Formula  Symmetry  System  Theory  Remark  Result
MoTa2Ti6(11-20) surface  #147  15.7 Å film  rev-vdW-DF2  doubtful: it includes the strain energy of another functional's geometry  surface energy 2.23 J/m2
Ni2As  #225  -  HISS  -  density of states within about 0.4 eV of the Fermi level 0.540 states/eV per atom
ZnPdTi2  #216  indium at the zinc position, 1 in 8  DFT-r2SCAN  -  density of states within about 0.4 eV of the Fermi level 0.724 states/eV per atom; spin polarisation near the Fermi level 54.00 %; net spin moment of the cell 19.84 μB; largest spin moment on one atom 1.277 μB
Bi2Rb2O5  #1  -  DFT-PBEsol  doubtful: a reported test of magnetic order or of stability may not show what is said of it  bulk modulus 26 GPa
ZnCu2Sc3  #164  neutral interstitial oxygen, 36-atom cell  DFT-r2SCAN  -  density of states within about 0.4 eV of the Fermi level 0.712 states/eV per atom
RuScSr2O6  #148  neutral antisite scandium on the strontium sublattice, 30-atom cell  DFT-r2SCAN  not the ground state  mean outward shift of the defect site's first shell of neighbours -0.019 Å; largest shift of a host atom 0.462 Å
YLaNa2Se4  #10  arsenic at the selenium position (next to 1 La, 3 Na and 2 Y), 1 in 16  DFT (LDA)  -  calculated widest gap near the Fermi level 1.265 eV; calculated gap between filled and empty levels 0.000 eV
Y6BSe3S2(010) surface  #12  5.9 Å film  DFT-r2SCAN  -  mean distance to the nearest neighbour 2.674 Å; distance between the film's outermost nuclei 4.268 Å; shortest distance between two atoms 2.523 Å